First-principles data

1. Hf2Au3In3 [Amm2]: r2SCAN electronic DOS in a window of about ±0.2 eV centered on the Fermi energy 0.447 states/eV per atom
2. hexagonal MnNiGe, -3% [11̄00] uniaxial strain: PBE electronic DOS in a window of about ±0.2 eV centered on the Fermi energy 0.696 states/eV per atom, spin polarization ratio near the Fermi energy -16.13 %, maximum atom-resolved spin moment 2.824 Bohr magnetons, energy difference ΔE with respect to the unstrained lattice 7.945 meV atom⁻¹, tension-positive uniaxial stress -6.585 GPa
3. Ga₂AlP₃ [I4̄m2, #119], -2.4% equibiaxial strain in (001): r2SCAN cell volume per atom 20.0 Å^3/atom
4. Ti2CrMoAl12 [P4/mmm]: PBEsol ρ 3.935 g/cc, mean nearest-neighbour distance 2.677 Å, lattice parameter a 3.786 Å, c-axis lattice parameter 16.70 Å, mean distance d_avg of the 12 nearest atoms from the Cr site 2.728 Å
5. RhCu [Pm3̄m, #221], under 12 GPa pressure: TPSS (remark: doubtful: it includes the strain energy of another functional's geometry) enthalpy relative to the Cmmm phase -13.84 meV atom⁻¹
6. rock-salt lithium fluoride: r2SCAN temperature of fusion (T_fus) 1161 K; vs measured: melting point 842 °C (rocksalt)
7. ZrTiSn₂S₈, sheet, ε_biax = -1.5% in plane: HSE06 calculated E_gap 0.90 eV
8. ordered In₀.₆Al₀.₄P [Imm2, #44]: MACE-MPA-0 (machine-learned potential) (remark: without LO-TO splitting) top zone-centre optical mode 414 cm⁻¹
9. HgCd₃S₃Se [P3m1, #156]: GLLB-SC calculated lowest direct bandgap 1.281 eV
10. EuIn₂Si₂ [P4mm, #99], with the lattice vectors of CaIn₂Si₂: PBEsol maximum atom-resolved spin moment 6.567 Bohr magnetons
11. Co3PdFe3 [R3]: PET-OMat-S (machine-learned potential) cell volume per atom 12.0 Å^3/atom
12. hcp titanium: LDA electronic DOS in a window of about ±0.2 eV centered on the Fermi energy 1.061 states/eV per atom, ⟨v_F⟩ 2.743 10⁵ m/s, total energy with respect to the body-centered cubic phase -89.63 meV atom⁻¹